DFT results

r2SCAN+rVV10 gives 1L-HfSe$_{2}$ on polar 1L-CuBiP$_{2}$Se$_{6}$ (√3×√3-on-1×1 stacking rotated by 30°, strain put on the polar layer, its polarization switched from pointing away from HfSe$_{2}$ to pointing toward it) (remark: not checked against measurements) an energy change ΔE of -0.60 meV/Å², a change in electrostatic potential difference (top vacuum minus bottom vacuum) of 0.585 V, a change in ΔE$_{V}$ (E$_{V}$ of HfSe$_{2}$ minus E$_{V}$ of the polar layer) of -0.283 eV, a ΔCBO (HfSe$_{2}$ CBM − polar-layer CBM) of -0.284 eV and a Δ[⟨φ⟩(HfSe$_{2}$ atoms) − ⟨φ⟩(polar-layer atoms)] of 0.288 V.

r2SCAN+rVV10 predicts that monolayer H-MoTe$_{2}$ on a polar CuBiP$_{2}$S$_{6}$ monolayer (√3×√3 on 1×1 cells, rotated by 30°, the polar layer strained to fit, as the polar layer's dipole switches from away from H-MoTe2 to toward it) (remark: not checked against measurements) has an energy change ΔE of -1.41 meV/Å², a change in electrostatic potential difference (top vacuum minus bottom vacuum) of 0.618 V, a change in the valence band offset (H-MoTe2's edge minus the polar layer's) of -0.305 eV and a change in the mean electrostatic potential at H-MoTe2's atoms relative to the polar layer's of 0.346 V.

optB86b-vdW predicts that the ZrSe$_{2}$/Ga$_{2}$Se$_{3}$ heterobilayer with polar α-In$_{2}$Se$_{3}$-type Ga$_{2}$Se$_{3}$ (commensurate 1×1 on 1×1 cell with the polar layer strained, on reversal of that layer's dipole to point toward ZrSe$_{2}$ instead of away) (remark: not checked against measurements; rough, as the gap is nearly or fully closed; sensitive to the choice of valence shells) has an energy change ΔE of 0.53 meV/Å².